Simulation summary

Crystal	Case	Functional	Remark	Stable charge across the gap of bixbyite In2O3 [e]
an O vacancy with added Cl near the interface of amorphous Al2O3 on bixbyite In2O3(001)	5.2 Å into the amorphous Al2O3 from interface 1	HSE06	one site in one model; shallow levels aren't counted	1